DFT results

PtSnHfTe$_{6}$ (space group P3m1, no. 156) (at 1.5 GPa) was studied in r²SCAN+D3(BJ), where its cell parameter a equals 4.024 Å, its cell parameter along the c axis equals 18.10 Å, its ρ equals 8.226 g/cm³, its avg. NN distance r$_{NN}$ equals 2.827 Å, its distance from platinum to the closest atom in its first coordination shell equals 2.682 Å and its longest Pt bond length in the first coordination shell equals 2.687 Å.
Within HSE06 hybrid DFT, ZrAg$_{2}$Sr$_{2}$Se$_{4}$S (space group Cm, no. 8) is found to have a cell parameter a of 13.45 Å, a cell parameter along the b axis of 4.006 Å, a cell parameter along the c axis of 10.67 Å, a ρ of 5.525 g/cm³, an avg. NN distance r$_{NN}$ of 2.733 Å and a conventional-cell β of 119.7 deg.
DyPtSb (space group I-4m2) was studied in DFT (PBEsol), where its cell parameter a equals 4.620 Å, its cell parameter along the c axis equals 6.558 Å, its ρ equals 11.37 g/cm³, its avg. NN distance r$_{NN}$ equals 2.833 Å, its distance from dysprosium to the closest atom in its first coordination shell equals 2.833 Å and its longest Dy bond length in the first coordination shell equals 2.833 Å.
Within r2SCAN meta-GGA, MoTaSi$_{2}$C$_{4}$ (space group P3m1, no. 156) (P3m1 order with 40% unlike pairs) is found to have a cell parameter a of 3.163 Å, a cell parameter along the c axis of 11.07 Å, a ρ of 6.597 g/cm³ and an avg. NN distance r$_{NN}$ of 1.947 Å.
BiSnCaBaO$_{6}$ (space group F$\bar{4}$3m, no. 216) (at 3 GPa) was studied in r2SCAN meta-GGA, where its cell parameter a equals 8.375 Å, its ρ equals 6.798 g/cm³, its avg. NN distance r$_{NN}$ equals 2.231 Å, its distance from barium to the closest atom in its first coordination shell equals 2.962 Å, its longest Ba bond length in the first coordination shell equals 2.962 Å and its change in cell volume equals -2.030 %.
Within DFT (PBEsol), ZnV$_{3}$ (space group Pm$\bar{3}$m, no. 221) (spins ferromagnetic) is found to have a cell parameter a of 3.742 Å, a ρ of 6.915 g/cm³ and an avg. NN distance r$_{NN}$ of 2.646 Å.
Within r2SCAN meta-GGA, InWO$_{4}$ (space group Cmmm, no. 65) is found to have a cell parameter a of 6.781 Å, a cell parameter along the b axis of 7.007 Å, a cell parameter along the c axis of 3.062 Å, a ρ of 8.280 g/cm³, an avg. NN distance r$_{NN}$ of 1.984 Å and a distance from tungsten to the closest atom in its first coordination shell of 1.898 Å.
Nb$_{5}$S$_{2}$ (space group I4/mmm, no. 139) was studied in rVV10, where its cell parameter a equals 3.349 Å, its cell parameter along the c axis equals 22.40 Å, its ρ equals 6.989 g/cm³ and its avg. NN distance r$_{NN}$ equals 2.656 Å.
Within r2SCAN meta-GGA, HfPdNiAl (space group P-3m1) is found to have a cell parameter a of 4.150 Å, a cell parameter along the c axis of 8.310 Å, a ρ of 9.931 g/cm³, an avg. NN distance r$_{NN}$ of 2.524 Å and a minimum distance from Pd to any other atom of 2.522 Å.
Within DFT (PBEsol), U$_{2}$PN$_{2}$ (space group I4/mmm, no. 139) is found to have a cell parameter a of 3.692 Å, a cell parameter along the c axis of 10.97 Å, a ρ of 11.88 g/cm³ and an avg. NN distance r$_{NN}$ of 2.377 Å.
Within r2SCAN meta-GGA, NiCr2SnO6 (space group R3) (-1.5% biaxial strain in the (11-20) plane) is found to have a cell parameter a of 5.073 Å, a cell parameter along the c axis of 13.55 Å, a ρ of 6.142 g/cm³, an avg. NN distance r$_{NN}$ of 1.973 Å, a distance from tin to the closest atom in its first coordination shell of 2.014 Å and a longest Sn bond length in the first coordination shell of 2.140 Å.
In$_{6}$Te$_{2}$Se$_{3}$S (space group P3m1, no. 156) was studied in rev-vdW-DF2, where its cell parameter a equals 4.136 Å, its cell parameter along the c axis equals 25.29 Å, its ρ equals 5.378 g/cm³ and its avg. NN distance r$_{NN}$ equals 2.720 Å.
Within r²SCAN+D3(BJ), In$_{2}$Se$_{5}$ (space group Cc, no. 9) (-1% uniaxial strain along [100]) is found to have a cell parameter a of 4.055 Å, a cell parameter along the b axis of 15.58 Å, a cell parameter along the c axis of 12.29 Å, a ρ of 5.355 g/cm³, an avg. NN distance r$_{NN}$ of 2.497 Å and a distance from indium to the closest atom in its first coordination shell of 2.545 Å.
Within r2SCAN meta-GGA, ordered Sb$_{2}$S$_{0.5}$Se$_{2.5}$ (space group C2/m, no. 12) (-1.2% biaxial strain in the (001) plane) is found to have a cell parameter a of 18.17 Å, a cell parameter along the b axis of 4.002 Å, a cell parameter along the c axis of 8.054 Å, a ρ of 5.286 g/cm³, an avg. NN distance r$_{NN}$ of 2.657 Å and a distance from selenium to the closest atom in its first coordination shell of 2.565 Å.
WMo$_{3}$Zr$_{2}$O$_{16}$ (space group P1, no. 1) (+1% biaxial strain in the (001) plane) was studied in r2SCAN meta-GGA, where its cell parameter a equals 7.061 Å, its cell parameter along the b axis equals 7.067 Å, its cell parameter along the c axis equals 7.494 Å, its ρ equals 5.191 g/cm³, its avg. NN distance r$_{NN}$ equals 1.835 Å and its distance from tungsten to the closest atom in its first coordination shell equals 1.716 Å.
Within DFT (PBEsol), WVO$_{4}$ (space group Pmn2$_{1}$, no. 31) is found to have a cell parameter a of 2.790 Å, a cell parameter along the b axis of 9.719 Å, a cell parameter along the c axis of 4.939 Å, a ρ of 7.408 g/cm³ and an avg. NN distance r$_{NN}$ of 1.926 Å.